Computed values

compound, space group, functional, remark, formation energy [eV/atom]
intermetallic MgHfRh4Zn2, P4/mmm, HSE, doubtful: it includes the strain energy of another functional's geometry, -0.86
HgPb5Se4Te2, P-6m2, SevenNet-0 (machine-learned potential), -, -0.38
intermetallic Pt8NiAg, P2/m, PET-OMat-S (machine-learned potential), -, 0.01
NbHfC, P3m1, PET-MAD-S 1.6 (machine-learned potential), -, -0.73
TaCu3S3Te, R3m, LDA+SOC, doubtful: it includes the strain energy of another functional's geometry, -0.55
CdNS3, R-3, r2SCAN+D3(BJ), -, 0.06
intermetallic Ir3Cu, P4/mmm, SevenNet-0 (machine-learned potential), -, 0.10
intermetallic NbPd4, I4/m, AM05, -, -0.39
Mg4PbTe3Se2, C2/m, SOGGA, -, -0.81
intermetallic CoRu3Sn8, P422, optB86b-vdW, doubtful: it includes the strain energy of another functional's geometry, -0.14
TaW2C2, Immm, GGA-PBEsol, -, -0.24
SrSnTe2 (strontium tin telluride), Cm, PET-MAD-S 1.6 (machine-learned potential), -, -1.17
PbTaO3 (lead tantalum oxide), Pm-3m, HSE, -, -2.00
intermetallic CuInSn, P4_2/mmc, HSE, doubtful: it includes the strain energy of another functional's geometry, -0.01
Ir3Ge (iridium germanide), I4/mcm, GGA-PBEsol, -, -0.11
ZrTiSi (zirconium titanium silicide), I4/mmm, SCAN, doubtful: it includes the strain energy of another functional's geometry, -0.80
Hg4SeTe3, P3m1, WC, -, -0.17
Na3TaS2Se2, Fmm2, r2SCAN+D3(BJ), doubtful: it includes the strain energy of another functional's geometry, -1.28
Zn2Cu4Si2Se7S, Pm, optB88-vdW, doubtful: it includes the strain energy of another functional's geometry, -0.42
Cd2YPO6, R-3, HSE, -, -2.04
Zn3Sn2Te5 (zinc tin telluride), C2/m, rev-vdW-DF2, doubtful: it includes the strain energy of another functional's geometry, -0.22
LaAuGa6, P4/mmm, PET-OMat-S (machine-learned potential), -, -0.42
Nb4Rh4Bi3Sb (niobium rhodium bismuth antimonide), P-43m, DFT-LDA, doubtful, -0.06
intermetallic ScHf5, P-62m, TM, -, 0.00